First-principles data

| Compound | Symmetry | System | Method | Result |
|---|---|---|---|---|
| FeRhCoSi | F-43m, No. 216 | +1% [001] uniaxial strain | SCAN+rVV10 | N(E) within ~0.2 eV of E_F 0.651 states/eV per atom; average electron speed at the Fermi level 3.608 10⁵ m/s; spin polarisation of the electronic states near the Fermi level -50.77 %; largest atomic spin magnetic moment 3.209 Bohr magnetons |
| Hf2ZrNbN4 | Pmmm, No. 47 | - | DFT-PBEsol | N(E) within ~0.2 eV of E_F 0.329 states/eV per atom; polycrystalline shear modulus in the Voigt-Reuss-Hill approximation 160.8 GPa; Hill-averaged Young's modulus 407.3 GPa; Poisson's ratio ν_H in the Hill approximation 0.266; longitudinal sound velocity v_l (polycrystalline) 6.776 km s⁻¹; isotropic aggregate V_S 3.824 km s⁻¹ |